DFT results

* rutile (TiO2), vacancy–F complex (V(O)–F(O)), charge +3, atom: F with 3 Ti at 2.07 to 2.17 Å and 3 O at 2.59 to 2.65 Å, part of the defect: r2SCAN ΔSCF (remark: such values missed their lab check, which had only other elements) core-level F 1s binding-energy shift (relative to F on O's site at charge +1) 0.11 eV, initial-state part of the F 1s shift (relative to F on O's site at charge +1) 0.12 eV, final-state (screening) part of the F 1s shift (relative to F on O's site at charge +1) -0.01 eV